Computed values

rev-vdW-DF2 gives the band of the rock of NH2 bonded to Si (mixed with the wag of NH2 bonded to Hf and Si; the highest in wavenumber of 3 such; one mode per cell) at the reacting site after the step N-HfCl(NH2)2* + NH3 → N-Hf(NH2)3* + HCl (earlier: HfCl4 binds at N-H and loses Cl as HCl, then NH3 replaces the grafted group's Cl with NH2, releasing HCl (twice)) on NH2/NH-terminated β-Si3N4(0001) (6.0 NH2 nm⁻², 6.0 NH nm⁻²) (cell area 1.5 nm²) (remark: not checked against measurements; the product may have lower forms) an IR intensity per cell from the dynamic dipole normal to the surface of 7.5 km/mol.

LAK with a full core hole on r2SCAN geometries gives an O atom (neighbours Ga at 1.86 Å (which has 4 O), Zn at 1.91 Å (4 O), In at 2.11 Å (5 O)) in amorphous In-Ga-Zn oxide (In:Ga:Zn = 2:3:1) (defect-free, quenched sample 7, 1 eV broadening, energy scale calibrated to ZnO's measured peak) (remark: not checked against measurements; a learned potential made the glass) a σ_peak (O K-edge absorption, 1st of 3 peaks) of 1.08 Mb, a peak absorption cross section at the oxygen K edge (2nd peak out of 3) of 0.86 Mb and a σ_peak (O K-edge XAS, peak 3 of 3) of 0.47 Mb.

HSE06 on r2SCAN geometries predicts that an O atom (bonded to 2 Ga and 1 Zn; 3.45 Å from the defect) at an O vacancy with one H 3.4 Å away (charge +1; as H on metal; the missing O was bonded to 2 Ga and 1 Zn; the metals nearest to the vacant site are Ga at 1.7 Å, Ga at 2.0 Å, Zn at 2.1 Å, Ga at 3.3 Å and Zn at 3.4 Å) in amorphous Ga-Zn oxide (Ga:Zn = 2:1) (remark: such values missed their lab check; a learned potential made the glass) has an oxygen-17 quadrupolar coupling C_Q of 4.87 MHz.

HISS gives Re substituting for Ti in rutile (titania) (μ_tot(q = +3) = 0 μB, μ_tot(q = +2) = 1 μB) (remark: depends on the cell's size; the host also self-traps holes; such barriers missed their lab check, and real ones can be far lower) an E_b,p (classical, CC diagram, q = +2 before capture) of 0.23 eV and a hole capture barrier from Marcus theory (initial charge state +2) of 0.23 eV.

RPBE ΔSCF on r2SCAN+rVV10 geometries predicts that an O atom (bonded to C and Ti) of intact adsorbed Ti(OMe)4 on bare Rh(111) surface (surface coverage 1.01 nm⁻²) (remark: not checked against measurements) has a core-level O 1s binding-energy shift (relative to O bonded to C and Ti in gaseous Ti(OMe)4, after adding the adsorbate-free surface's work function) of -1.06 eV.

ωB97M-V/SMD//B3LYP-D4 gives HF-mediated Sn–O bond scission in aqueous Sn(OH)3-OSn(OH)2CH3 (a molecular model of a tin-oxo photoresist) (1 M etchant, 3 extra explicit solvent waters, competing path to the lowest found, bond from metal to incoming group forms first) (remark: this method missed its lab check; the metal has fewer neighbors than in many solids, so may react far more easily than its film; the metal may hold too few waters; ωB97M-V's barriers on metals are below measured ones; forms with a further bridge, which can be much lower, were left out) an overall free-energy barrier ΔG‡ (25 °C, largest climb from the reactants or any earlier minimum) of 38.0 kJ/mol.

binary-encounter-Bethe (BEB) theory on G0W0 levels//ωB97X-D3(BJ) gives gaseous ZrCl(NH2) (name: amidochlorozirconium) (remark: not checked against measurements; a ground state's spin is unsure) a total electron-impact ionization cross section at 50 eV of 12.3 Å², a total electron-impact ionization cross section at 70 eV of 12.5 Å², a total electron-impact ionization cross section at 100 eV of 11.8 Å², a total electron-impact ionization cross section at 200 eV of 9.07 Å², a total electron-impact ionization cross section at 500 eV of 5.20 Å² and a total electron-impact ionization cross section at 1000 eV of 3.12 Å².

TASK gives an S vacancy near the interface of an amorphous Al2O3 layer on a MoS2 monolayer (within 1L MoS2, 1.5 Å away from interface no. 1) (remark: one site in one model; one charge is only metastable; a broken-symmetry spin state; the same calculation in HSE06 missed its lab check) a defect level (-1/-2) above the valence band edge of monolayer MoS2 of 2.06 eV.

rev-vdW-DF2 predicts that the reaction Ru(dmpd)2* → Ru(CH3C(CH2)CHC(CH2)CH2)(dmpd)* + H* on Ru(10-15) precovered with 5.9 O per nm² (1.69 nm² cell, dmpd: 2,4-dimethylpentadienyl) (remark: this method missed its lab check on clean surfaces' barriers; the layer rearranges into a higher form than its reference, and a lower one may exist; the search may have missed a lower arrangement of the layer) has an activation barrier relative to the adsorbed reactant of 0.50 eV and a transition-state energy relative to the gas-phase reactant of -2.25 eV.

transition-state theory with Eckart tunneling on ωB97M-V//ωB97X-D3(BJ) gives the reaction WO2Cl2 + (CH3)2NNH2 → WO2(CH3N(CH3)NH)Cl + HCl in the gas phase (remark: this method missed its lab check on rates) a base-10 logarithm of the high-pressure-limit probability of reaction per collision at 100 °C of -7.6, a base-10 logarithm of the high-pressure-limit probability of reaction per collision at 200 °C of -7.3, a base-10 logarithm of the high-pressure-limit probability of reaction per collision at 300 °C of -7.1 and a base-10 logarithm of the high-pressure-limit probability of reaction per collision at 400 °C of -7.0.

HSE06 on r2SCAN geometries gives an O atom (bonded to 3 In at 2.06 to 2.20 Å) in amorphous In-Zn oxide (In:Zn = 5:1) (defect-free, quenched sample 3) (remark: such values missed their lab check; a learned potential made the glass) an oxygen-17 quadrupolar coupling C_Q of 4.20 MHz.

PBEsol ΔSCF on r2SCAN+rVV10 geometries predicts that a surface O atom (bonded to 3 Hf, and to S of the adsorbate; 0.7 Å below the adsorbate-free surface's top heavy atom) beside intact adsorbed SOCl2 on hydroxylated m-HfO2(-111) with terminal and bridging OH coverages of 2.3 and 2.3 nm⁻² (surface coverage 0.76 nm⁻²) (remark: its lab check passed, but had no case like this; partly dissociated, with a bond stretched by over 18%; at best metastable, as a reacted form is lower) has an O 1s BE (vs. E_vac of the adsorbate-free surface, one-point calibration to experiment) of 537.09 eV and an O 1s binding energy shift relative to the substrate peak of 1.74 eV.

r²SCAN gives an In atom (neighbours O at 2.04, 2.08, 2.10 and 2.12 Å; nearest metal Zn at 3.16 Å; 3.95 Å from the defect) at an O vacancy (charge +2; the missing O was bonded to 3 Ga; nearest metals Ga at 1.6 Å, Ga at 2.1 Å, Ga at 2.7 Å, Ga at 2.7 Å and In at 3.2 Å) in amorphous InGaZnO4 generated with a cooling rate of 3 K/ps (remark: such values missed their lab check, which had only other elements; a learned potential made the glass; includes a lasting rearrangement of the glass) a ¹¹⁵In quadrupolar coupling constant C_Q of -215 MHz and an asymmetry parameter of the nuclear quadrupole interaction of 0.40.

harmonic transition-state theory on optB88-vdW//rev-vdW-DF2 gives Mo(acac)3* → Mo(acac)2* + acac* on Si-precovered Mo(110) (11.4 Si/nm²) (1.75 nm² cell, acac: acetylacetonate) (remark: the same calculation in rev-vdW-DF2 missed its lab check on clean surfaces' barriers; the barrier may be far too high, as the path may not begin at the reactant's lowest pose; the path may rise further; only an estimate, as no saddle converged; may be too fast, as any rise to the separated fragments isn't counted) a log₁₀ of the forward rate constant k_f (s⁻¹) at 200 °C of 1.4, a log₁₀ of the forward rate constant k_f (s⁻¹) at 300 °C of 3.5, a log₁₀ of the forward rate constant k_f (s⁻¹) at 400 °C of 5.1 and a common logarithm of the reaction probability per molecule striking the surface from the gas at 300 °C of -3.0.

r2SCAN+rVV10 gives the band of the C-C stretch of CH3 bonded to C (mixed with the rock of CH3 bonded to C; the 2nd highest in wavenumber of 3 such; one mode per cell) at the reacting site after the step Si-H* + Mo(NtBu)2(NMe2)2 → Si-Mo(NtBu)2(NMe2)* + HNMe2 on Si(100)-(2×1), with one H on each dimer atom (1.2 nm² cell) (remark: the product may have lower forms) a ν̃_harm of 919 cm^-1 and a harmonic vibrational frequency upon H-to-D isotopic substitution of 740 cm^-1.

HSE06 (partly with r2SCAN force constants) + T-matrix predicts that Li substituting for Si in 3C-silicon carbide in F-43m (defect charge -1, spin magnetic moment 2 μ_B) (remark: not checked against measurements; the defect's scattering is probably a little low; a charged defect's resonance can depend on the cell's size; leaves out scattering by the defect's spin or reorientation; rough, as its electronic state depends on the k-points) has a lowest phonon scattering resonance frequency (sharp or broad) from phase-shift analysis of 12 THz.